{"compound": "Mo3Nb4Ti", "space_group": "R-3m, rhombohedral", "system": "(01-15) slab", "method": "PBEsol", "surface energy σ [J m-2]": 2.79}
{"compound": "sulvanite-type TaCu3Se4", "space_group": "P-43m, cubic", "system": "(110) slab", "method": "r2SCAN", "surface energy σ [J m-2]": 0.60}